DFT results

Q: What does SCAN+rVV10 give for In substituting for Fe in D019 Fe3Sn (P63/mmc) (1 in 18)?
A: The density of states within about 0.4 eV of the Fermi level is 0.553 states/eV per atom, the spin polarisation near the Fermi level is -37.65 %, the net spin moment of the cell is 45.7 μB and the largest spin moment on one atom is 2.780 μB.

Q: What does AM05 give for Fe3N2 (iron nitride) (Pnma)?
A: The density of states within about 0.4 eV of the Fermi level is 0.846 states/eV per atom, the spin polarisation near the Fermi level is -25.50 % and the largest spin moment on one atom is 2.588 μB.